Calculated properties

## Rb2LaCeS4 [P2/m, No. 10]
r2SCAN+rVV10 results
mean atomic volume: 30 Å^3/atom

## SrIrIn3Ga [Pmma, No. 51]
r2SCAN results
intraband plasma frequency: 3.23 eV
root-mean-square Fermi velocity: 6.90 ×10⁵ m/s
λ × ρ0: 34.3 ×10⁻¹⁶ Ω m²
minimum plasma energy ħω_p: 2.10 eV
maximum Drude plasma frequency: 4.42 eV
figure of merit ρλ along the optimal transport axis: 19.5 ×10⁻¹⁶ Ω m²